r²SCAN+rVV10 gives the reaction O-H* + Zr(OMe)4 → O-Zr(OMe)3* + MeOH (first ligand exchange) on hydroxylated monoclinic-phase ZrO2(-111) at 4.5 bridging OH per nm² (cell area 1.33 nm²) a post-reaction bond distance R(Zr-O) of the newly formed bond of 1.93 Å.